MGGAC run on Hf2CoNiSi2 in R3m, Sb substituting for Si (next to 3 Co and 1 Ni), 1 in 8 finished: density of states within about 0.4 eV of the Fermi level = 0.528 states/eV per atom, spin polarisation near the Fermi level = -45.80 %, net spin moment of the cell = 2.93 μB, largest spin moment on one atom = 1.011 μB
PBEsol run on RhPtNiGa in F-43m, cubic, Mn_Pt defect, site fraction 1/8 finished: density of states within about 0.4 eV of the Fermi level = 1.066 states/eV per atom, spin polarisation near the Fermi level = -36.05 %, net spin moment of the cell = 10.13 μB, largest spin moment on one atom = 3.227 μB
N12 run on La2Pt3MnSi4 in P-4m2, tetragonal finished: density of states within about 0.4 eV of the Fermi level = 0.594 states/eV per atom, spin polarisation near the Fermi level = -1.31 %, largest spin moment on one atom = 2.784 μB
PBEsol run on HfFeGe in P4/nmm, tetragonal, neutral Fe_Ge defect, 24-atom supercell (remark: doubtful: the average over energy may be far from the value at the Fermi level itself, and can even change the other way) finished: density of states within about 0.4 eV of the Fermi level = 0.853 states/eV per atom
HSE06 run on MnFe5 in P6/mmm finished: density of states within about 0.4 eV of the Fermi level = 0.884 states/eV per atom, shear modulus (Hill average) = 176.4 GPa, Young's modulus (Hill average) = 449.6 GPa, elastic constant C11 = 630.3 GPa, elastic constant C12 = 242.4 GPa, elastic constant C13 = 163.0 GPa
HSE06 run on Hf5Te4 in I4/m, Mo substituting for Hf (12-fold site), 1 in 15 finished: density of states within about 0.4 eV of the Fermi level = 0.395 states/eV per atom
HSE06 run on ScTi3Co8 in R3m, rhombohedral (remark: doubtful: a missing or small moment may come from starting with too little spin, or none) finished: density of states within about 0.4 eV of the Fermi level = 0.827 states/eV per atom
WC run on Pt7Cu in Fm-3m finished: density of states within about 0.4 eV of the Fermi level = 1.191 states/eV per atom